Calculated properties

compound  space group  system  method  result
MnP-type PtGe  Pnma  (011) surface, slab: large  r²SCAN  H adsorption energy (r2SCAN) -0.25 eV; CO adsorption energy (r2SCAN) -0.68 eV; E_ads(H) − E_ads(CO) (r²SCAN) 0.44 eV
TiNb3S6(0001) surface  P63/mcm  -  r²SCAN  H adsorption energy (r2SCAN) -0.45 eV